DFT results

- WVS3Se (P3m1, #156), Vac_V^× center, simulation box of 24 atoms: PBE+D3(BJ) D(E) averaged from about 0.4 eV below to about 0.4 eV above E$_{F}$ 0.365 states/eV per atom
- TaWGeSi3 (Amm2): SCAN D(E) averaged from about 0.4 eV below to about 0.4 eV above E$_{F}$ 0.254 states/eV per atom
- NiAl$_{2}$ (I4/mmm): DFT (PBEsol) D(E) averaged from about 0.4 eV below to about 0.4 eV above E$_{F}$ 0.284 states/eV per atom
- HgPb$_{2}$Sn (Cm): DFT (PBEsol) D(E) averaged from about 0.4 eV below to about 0.4 eV above E$_{F}$ 0.484 states/eV per atom, highest Γ-point phonon frequency of the simulation cell 97.22 cm-1
- A15 Mo3Si (Pm-3n), W substituting for Mo, 8.33% W: DFT (PBE) D(E) averaged from about 0.4 eV below to about 0.4 eV above E$_{F}$ 0.469 states/eV per atom
- Ta$_{3}$ZrNb$_{2}$N$_{3}$ (Cm): TPSS D(E) averaged from about 0.4 eV below to about 0.4 eV above E$_{F}$ 0.338 states/eV per atom
- LiLaIn6 (P4/mmm): DFT (PBEsol) D(E) averaged from about 0.4 eV below to about 0.4 eV above E$_{F}$ 0.458 states/eV per atom
- Zr$_{4}$CuHg (P4/mmm), neutral copper-on-mercury antisite defect, 24-atom supercell: DFT (PBE) D(E) averaged from about 0.4 eV below to about 0.4 eV above E$_{F}$ 0.853 states/eV per atom
- AlB2-type niobium diboride (P6/mmm), titanium replacing niobium, 1-in-8 doping, with +1.2% equibiaxial strain parallel to (0001): DFT (PBEsol) D(E) averaged from about 0.4 eV below to about 0.4 eV above E$_{F}$ 0.310 states/eV per atom
- AlAgCu$_{2}$ (P2/m), gold replacing silver, 12.5% Au-doped: DFT (PBE) D(E) averaged from about 0.4 eV below to about 0.4 eV above E$_{F}$ 0.291 states/eV per atom
- TiHf$_{2}$C$_{2}$N (I4mm), neutral vacant carbon site (next to 5 Hf and 1 Ti), 30-atom supercell: DFT (PBEsol) D(E) averaged from about 0.4 eV below to about 0.4 eV above E$_{F}$ 0.248 states/eV per atom
- VTa$_{2}$NbC$_{4}$ (Pmm2), neutral niobium-on-carbon antisite defect (site 4 of 4), 32-atom supercell: DFT (LDA) D(E) averaged from about 0.4 eV below to about 0.4 eV above E$_{F}$ 0.403 states/eV per atom
- Si$_{4}$GeC$_{3}$ (P$\bar{4}$3m): DFT (PBEsol) (remark: doubtful) D(E) averaged from about 0.4 eV below to about 0.4 eV above E$_{F}$ 0.119 states/eV per atom
- RhNi$_{5}$Al$_{6}$ (P4/mmm), silicon replacing aluminum (site 1 of 3), 8.33% Si-doped: DFT (LDA) D(E) averaged from about 0.4 eV below to about 0.4 eV above E$_{F}$ 0.380 states/eV per atom
- lithium aluminide (LiAl) (I4$_{1}$/amd), gold replacing lithium, 1-in-16 doping, with -0.75% equibiaxial strain parallel to (001): DFT (LDA) D(E) averaged from about 0.4 eV below to about 0.4 eV above E$_{F}$ 0.185 states/eV per atom
- A15 Nb3Pb (Pm-3n): DFT (LDA) (remark: doubtful) D(E) averaged from about 0.4 eV below to about 0.4 eV above E$_{F}$ 1.089 states/eV per atom